{"formula": "W3IrB3", "sg": "Cmcm", "xc": "r²SCAN", "density [g/cm³]": 16.66, "energy above competing phases [meV/atom]": 55, "cohesive energy [eV/atom]": 7.41, "states at Fermi level [per eV per atom]": 0.47}
{"formula": "In2Sb2B3N3Te6", "sg": "P3", "xc": "rev-vdW-DF2", "density [g/cm³]": 5.59}
{"formula": "V5MoGeSi", "sg": "Pmm2", "xc": "r²SCAN", "density [g/cm³]": 7.03, "energy above competing phases [meV/atom]": 6, "cohesive energy [eV/atom]": 5.14, "states at Fermi level [per eV per atom]": 1.12}
{"formula": "Ti3Co2Cu2Sb4", "sg": "P-4m2", "xc": "r²SCAN", "density [g/cm³]": 7.14, "energy above competing phases [meV/atom]": 24, "cohesive energy [eV/atom]": 4.22}